Relaxed structures from a DFT study of the recoil ejection of AlO from the surface of initially bare Al(110), then modified (added O: 4.4 per nm²); 3 Al-O and 1 O-Al bonds to the surface and whose Al lies 0.94 Å below the highest atom

They can include metastable forms, forms that only their symmetry keeps from distorting, and reference structures, such as a clean host or a free molecule. Many lattices were held, and may come from another functional. Learned potentials proposed many of the starting structures, and made any amorphous part.

A slab (64 Al and 4 O atoms), relaxed in r2SCAN with the first 24 atoms held:
68
Lattice="11.281 0 0 0 7.9769 0 0 0 26" pbc="T T F"
Al 1.41 1.994 2
Al 4.23 1.994 2
Al 7.051 1.994 2
Al 9.871 1.994 2
Al 1.41 5.983 2
Al 4.23 5.983 2
Al 7.051 5.983 2
Al 9.871 5.983 2
Al 0 0 3.41
Al 2.82 0 3.41
Al 5.641 0 3.41
Al 8.461 0 3.41
Al 0 3.988 3.41
Al 2.82 3.988 3.41
Al 5.641 3.988 3.41
Al 8.461 3.988 3.41
Al 1.41 1.994 4.82
Al 4.23 1.994 4.82
Al 7.051 1.994 4.82
Al 9.871 1.994 4.82
Al 1.41 5.983 4.82
Al 4.23 5.983 4.82
Al 7.051 5.983 4.82
Al 9.871 5.983 4.82
Al 2.842 3.996 6.249
Al 11.264 3.996 6.227
Al 5.641 0.003 6.264
Al 5.643 3.984 6.274
Al 8.432 3.995 6.27
Al 2.852 7.966 6.271
Al 8.425 7.972 6.257
Al 11.279 7.974 6.264
Al 1.459 1.986 7.681
Al 9.812 2.002 7.684
Al 1.405 5.983 7.721
Al 9.857 5.99 7.69
Al 4.261 1.963 7.753
Al 7.021 1.982 7.76
Al 4.239 6 7.804
Al 7.049 6.001 7.818
Al 11.258 3.912 9.006
Al 11.266 0.083 9.068
Al 2.845 3.953 9.149
Al 8.499 0.049 9.204
Al 5.648 4.006 9.174
Al 8.473 3.962 9.223
Al 2.781 7.966 9.221
Al 5.69 7.965 9.241
Al 9.826 5.949 10.427
Al 1.412 2.06 10.534
Al 1.472 5.845 10.501
Al 4.259 1.966 10.628
Al 9.91 2.066 10.586
Al 7.101 2.023 10.705
Al 4.218 6.013 10.735
Al 7.124 5.976 10.783
O 11.257 5.973 11.524
Al 5.644 3.991 11.914
Al 2.737 0.045 11.997
Al 5.682 0.024 11.984
Al 2.959 3.939 11.996
Al 8.638 0.064 12.056
Al 0.043 1.256 12.89
O 1.317 7.867 13.128
Al 0.051 6.57 13.21
O 10.064 7.871 13.207
Al 0.825 3.668 13.591
O 0.176 5.155 14.146
